DFT results

compound; symmetry; system; functional; volume [Å³ per atom]
TaNi5; Cmmm, no. 65; -1.5% equibiaxial strain in (001); PET-OMat-S (machine-learned potential); 11.6
Pt2CuGa; I4/mmm, no. 139; -; PET-OMAD-S (machine-learned potential); 13.7